Calculated properties

1. AcHg₂Al₂ [P4/nmm, tetragonal]: DFT (r2SCAN) 6d-projected electron count per Ac site in the occupied bands 2.5, occupied Ac 6d band centre relative to E_F -2.57 eV, 5f-projected electron count per Ac site in the occupied bands 0.5, occupied Ac 5f band centre relative to E_F -3.16 eV, 5d-projected electron count per Hg site in the occupied bands 9.8, occupied Hg 5d band centre relative to E_F -8.17 eV
2. Mg₃NbRh₄ [I4/mmm, tetragonal]: DFT (r2SCAN) spectral extent of optical hyperbolicity 0.00 eV, avg. Im ε_inter for λ from 800 to 2500 nm 40
3. Na₂Y(CO₃)₂(OH) [C2/c, monoclinic]: r2SCAN+rVV10 mean atoms-in-molecules (AIM) basin volume for Na 8.7 Å^3, mean atoms-in-molecules (AIM) basin volume for Y 11.9 Å^3, mean atoms-in-molecules (AIM) basin volume for H 2.2 Å^3, mean atoms-in-molecules (AIM) basin volume for C 3.2 Å^3, mean atoms-in-molecules (AIM) basin volume for O 15.5 Å^3
4. Cu₄InSb [F4̄3m, cubic]: DFT (r2SCAN) B_0 109 GPa
5. ZrPtSb [Pnma]: DFT (r2SCAN) unscreened Drude ħω_p 3.33 eV, minimum unscreened ħω_p over polarizations 3.22 eV, lowest-energy plasmon 17.43 eV, solar absorptance α_s (opaque) 48 %, visible transmittance T_vis at a film thickness of 10 nm 23 %, spectral extent of optical hyperbolicity 0.00 eV
6. La₉Mg₂In [P4/mmm, tetragonal]: DFT (r2SCAN) net spin moment 0.00 Bohr magnetons per atom
7. β-UO₂(SO₄): r2SCAN shifted to the HSE06 gap + SOC static refractive index n(0) 1.75, high-frequency dielectric constant ε_∞ 3.08, 589 nm refractive index 1.79, optical birefringence (λ → ∞) 0.073, refractive-index anisotropy at 589 nm 0.058, Abbe number V_d 25
8. Li4Ni2OF7 [Cm]: r2SCAN+U b-axis hole effective mass 1.7 mₑ, hole effective mass at 21° from the normal to the ab plane 8.0 mₑ
9. Nb₃V₃Sn₂ [R32, rhombohedral]: DFT (r2SCAN) theoretical band gap including spin-orbit coupling 0.00 eV
10. Fr₂AgGaCl₆ [Fm3̄m, cubic]: r2SCAN+rVV10 average Fr Bader charge 0.88 e, average Ag Bader charge 0.68 e, average Ga Bader charge 1.67 e, average Cl Bader charge -0.68 e
11. PdCu₅Au₄ [P4/mmm, tetragonal]: DFT (r2SCAN) palladium electric field gradient (V_zz) 3.37 ×10²¹ V/m², electric field gradient asymmetry η at the palladium nucleus 0.00, unsigned quadrupole coupling constant (QCC) of Pd 53.8 MHz, highest nuclear quadrupole resonance frequency of palladium 16.1 MHz
12. InSn₅Se₆ [C2/m, monoclinic]: r2SCAN+rVV10 E_form -0.44 eV atom⁻¹
13. Pd₆Cu₅Te [Immm, orthorhombic]: DFT (r2SCAN) average Pd Bader charge -0.26 e, average Cu Bader charge 0.24 e, average Te Bader charge 0.34 e
14. TiTaMoRu [F-43m]: DFT (r2SCAN) density of states at the Fermi level with spin-orbit coupling 0.85 per eV per atom
15. ZrAuAl₂ [Cmcm, orthorhombic]: DFT (r2SCAN) E_form -0.58 eV atom⁻¹
16. KAgZrS₃ [P2₁/m, monoclinic]: DFT (r2SCAN) electron effective mass along [010] 0.49 mₑ, m_n* at 2° to the bc-plane normal 1.5 mₑ, m_e* (2° from [001]) 4.5 mₑ